r²SCAN predicts that a complex of H at an interstitial site and Ge at the Si position in 4H-SiC (quasi-cubic Si site, spin moment 1 μB in charge state 0 and 0 μB in charge state -1) (remark: one charge is never the lowest (negative U); the pair isn't bound at some charges) has a mass-weighted displacement ΔQ between the charge states (0/-1) of 1.06 amu^½ Å and a largest displacement of an atom between the charge states (0/-1) of 0.11 Å. HISS predicts that La at the Hf position in polar orthorhombic HfO<sub>2</sub> (Pca2<sub>1</sub>) (total spin moment of 1 μB in the 0 charge state and 0 μB in the -1 charge state) (remark: the same atoms are lower as another defect) has a mass-weighted displacement ΔQ between the charge states (0/-1) of 3.29 amu^½ Å and a largest displacement of an atom between the charge states (0/-1) of 0.24 Å.